Calculated properties

1. monolayer TiS3 on NiAl(110): r2SCAN+rVV10 with HSE06 band edges (remark: this method failed a lab check: a barrier's change between two contacts, against spectra) φBn 0.131 eV, φBp 0.985 eV
2. L12 TmIn3(100)/monoclinic HfO2(11-1): r2SCAN+rVV10 with HSE06 band edges (remark: this method failed a lab check: a barrier's change between two metals on one substrate; 4f levels left out) φBn 1.35 eV, φBp 4.32 eV
3. bct In(001)/enargite-type Cu3PSe4(110): r2SCAN+rVV10 with HSE06 band edges (remark: this method failed a lab check: a barrier's change between two metals on one substrate) φBn 0.274 eV, φBp 0.797 eV
4. cubic SrMg(111)/trigonal TiS2(0001): r2SCAN+rVV10 with HSE06 band edges (remark: this method failed a lab check: a barrier's change between two metals on one substrate) φBn 0.238 eV, φBp 0.377 eV
5. cubic HfN(100)/rhombohedral BaTiO3(11-20): r2SCAN+rVV10 with HSE06 band edges (remark: this method failed a lab check: a barrier's change between two metals on one substrate) φBn 0.199 eV, φBp 3.47 eV
6. P63/mmc Cd(0001) on Pnma SrCaGe(100): r2SCAN+rVV10 with HSE06 band edges (remark: this method failed a lab check: a barrier's change between two metals on one substrate) φBn 0.331 eV, φBp 0.525 eV
7. P-3m1 Ta2C(0001) on Ima2 Ca2Al2O5(110): r2SCAN+rVV10 with HSE06 band edges (remark: this method failed a lab check: a barrier's change between two metals on one substrate) φBn 3.59 eV, φBp 1.70 eV
8. Im-3m Nb(110) on P213 RuSi(110): r2SCAN+rVV10 with HSE06 band edges (remark: this method failed a lab check: a barrier's change between two metals on one substrate) φBn 0.416 eV, φBp 0.280 eV
9. orthorhombic Ru2Si(001)/ilmenite-type CaSnO3(01-12), coincidence cell 2: r2SCAN+rVV10 with HSE06 band edges (remark: this method failed a lab check: a barrier's change between two metals on one substrate) φBn 1.33 eV, φBp 3.47 eV
10. P63/mmc Hf2S(0001) on Ia-3 Y2O3(110): r2SCAN+rVV10 with HSE06 band edges (remark: this method failed a lab check: a barrier's change between two metals on one substrate) φBn 0.876 eV, φBp 4.80 eV
11. monolayer SnO on Ag(111): r2SCAN+rVV10 with HSE06 band edges (remark: this method failed a lab check: a barrier's change between two contacts, against spectra) φBn 1.35 eV, φBp 2.64 eV
12. Ir(111)/rock salt-structured BaO(001): r2SCAN+rVV10 with HSE06 band edges φBn 1.90 eV